## LiBiO3 [R-3c]
HSE06@PBE results
theoretical smallest direct gap: 1.523 eV
experiment: LiBiO3 (Pccn): band gap 1.63 eV

## ordered LiTa0.5Nb0.5O3 [R3], (0001) plane strained biaxially by +2.25%, remaining dimensions unchanged
DFT-PBE results
hole mass (harmonic mean over directions): 2.012 m_e
energy relative to the unstrained cell: 7.290 meV/atom
mean in-plane stress, positive in tension: 4.902 GPa